MoOF4 adsorbed on a full inhibitor layer of butanethiol (bound by BuSH → C4H9S* + ½ H2; 5.9 per nm²) on bare molybdenum(110) (1.54 nm² surface unit cell, gas-phase pressure of 10 Pa) was studied in transition-state theory on rev-vdW-DF2//r2SCAN+rVV10 (remark: not checked against measurements; it binds more strongly between the inhibitors; rates may be too high at low temperature; the adsorbed precursor is ionized, so this holds only at about one per cell; with estimated vibrations), where its log10 θ_mol,eq (fractional, non-reactive) at 400 °C equals -5.0. Within transition-state theory on optB88-vdW//r2SCAN+rVV10, isopropoxodimethylaluminium adsorbed on a full inhibitor layer of acetic acid (bound by AcOH + OH* → C2H3O2* + H2O; 3.4 per nm²) on a-SiO2 (4.1 OH/nm²) (1.45 nm² surface unit cell, gas-phase pressure of 10 Pa) (remark: not checked against measurements; one patch of a glass that a learned potential made; the slab has a lower form; with estimated vibrations) is found to have a log10 θ_mol,eq (fractional, non-reactive) at 250 °C of -2.3. Within transition-state theory on r2SCAN+rVV10, tetrakis(ethylmethylamido)hafnium adsorbed on a full inhibitor layer of aniline (bound by aniline + OH* → C6H6N* + H2O; 4.2 per nm²) on amorphous HfO2 with 6.7 OH per nm² (1.19 nm² cell, gas at 10 Pa) (remark: not checked against measurements; crowded by its periodic images; one patch of a glass that a learned potential made; with estimated vibrations) is found to have a log10 θ_mol,eq (fractional, non-reactive) at 250 °C of -9.5. RuO4 adsorbed on a full inhibitor layer of CF3COOH (bound by CF3COOH + NH2* → C2O2F3* + NH3; 3.4 per nm²) on non-crystalline Si3N4 with 4.3 surface NH2 and 4.3 surface NH per square nanometer (1.16 nm² surface unit cell, gas-phase pressure of 10 Pa) was studied in transition-state theory on r2SCAN+rVV10 (remark: not checked against measurements; one patch of a glass that a learned potential made; the slab has a lower form; with estimated vibrations), where its log10 θ_mol,eq (fractional, non-reactive) at 250 °C equals -6.3. Within transition-state theory on optB88-vdW//r2SCAN+rVV10, tricarbonyl(trimethylenemethane)ruthenium adsorbed on a full inhibitor layer of trimethoxy(propyl)silane (bound by Si(nPr)(OMe)3 → SiC6H15O3* + ½ H2; 1.9 per nm²) on bare ruthenium(0001) (1.57 nm² surface unit cell, gas-phase pressure of 10 Pa) (remark: not checked against measurements; with estimated vibrations) is found to have a log10 θ_mol,eq (fractional, non-reactive) at 250 °C of -8.2. Within transition-state theory on HSE06-D3(BJ)//r2SCAN+rVV10, PH3 adsorbed on a-Al2O3 (7.2 OH/nm²) (1.11 nm² surface unit cell, gas-phase pressure of 10 Pa) (remark: not checked against measurements; includes a surface proton's move; one patch of a glass that a learned potential made; the slab has a lower form) is found to have a log10 θ_mol,eq (fractional, non-reactive) at 250 °C of -5.7. Within transition-state theory on r2SCAN+rVV10, MoO2Cl2 adsorbed on a full inhibitor layer of (dimethylamino)trimethylsilane (bound by SiMe3(NMe2) → SiC5H14N* + ½ H2; 2.0 per nm²) on bare tungsten(110) (1.48 nm² surface unit cell, gas-phase pressure of 10 Pa) (remark: not checked against measurements; with estimated vibrations) is found to have a log10 θ_mol,eq (fractional, non-reactive) at 400 °C of -0.4. Tetrakis(dimethylamido)hafnium adsorbed on a full inhibitor layer of trimethoxy(propyl)silane (bound by Si(nPr)(OMe)3 → SiC5H13O2* + CH3O*; 1.7 per nm²) on clean TiN(100) (1.78 nm² surface unit cell, gas-phase pressure of 10 Pa) was studied in transition-state theory on optB88-vdW//r2SCAN+rVV10 (remark: not checked against measurements; its electronic state is in doubt; with estimated vibrations), where its log10 θ_mol,eq (fractional, non-reactive) at 250 °C equals -7.7.